Computed values

Compound	Space group	Functional	Result
cristobalite-type phosphorus oxynitride	I2$_1$2$_1$2$_1$, #24	hybrid DFT (HSE06)	static dielectric constant 5.8
CaGe$_3$Te$_4$	R3m, #160	r2SCAN+rVV10	density-of-states mass of the electrons 0.48 mₑ; electron mass in the lightest direction 0.15 mₑ; electron mass in the heaviest direction 0.42 mₑ; electrons' distance to the next band at their edge 0.00 eV; density-of-states mass of the holes 2.82 mₑ; hole mass in the lightest direction 0.44 mₑ
sodium orthovanadate (Na$_3$VO$_4$)	P2$_1$, #4	HSE06, on the structure from r2SCAN, of the electrons alone, at long wavelengths	refractive index in HSE06 1.619; birefringence in HSE06 0.016
TlNbO$_4$	C2/c, #15	DFT (r2SCAN)	formation energy -1.99 eV per atom
KNaB$_2$O$_4$	R3, #146	DFT (r2SCAN)	electronic permittivity 2.34; lowest optical vibration 68 cm⁻¹; highest vibration at Γ, with the longitudinal shift 1559 cm⁻¹; polar coupling factor 1/ε∞ − 1/ε0 0.281
PbHf$_2$N$_3$	R$\bar{3}$m, #166	r2SCAN+rVV10	volume 14.8 Å³ per atom
Ba2As2O7	C2	DFT (r2SCAN)	theoretical band gap 4.31 eV
Y2Os3Be	P63/mmc	DFT (r2SCAN)	density 12.25 g/cm³; energy above competing phases 56 meV/atom; cohesive energy 6.32 eV/atom; states at Fermi level 0.65 per eV per atom
NaNbSi$_2$O$_7$·3H$_2$O	P1, #1	at 0 K, r2SCAN	largest clamped Pockels coefficient r 15.73 pm/V; clamped n³r over the permittivity along the field in the best direction 8.99 pm/V; largest clamped n³r 84.8 pm/V
Ta$_2$CrRu	Fm$\bar{3}$m, #225	DFT (r2SCAN)	magnetic moment 0.00 μB per atom
Sc$_2$WO$_6$	Pnma, #62	DFT (r2SCAN)	formation energy -3.16 eV per atom
LiPb2InSe4	C2/m	r2SCAN, of the electrons alone, at long wavelengths	birefringence 0.293; refractive index 3.381